Calculations on CsHgBr3 (P3121) with r²SCAN, of the electrons alone yield a birefringence Δn of 0.046 and a refractive index (RI) of 1.999.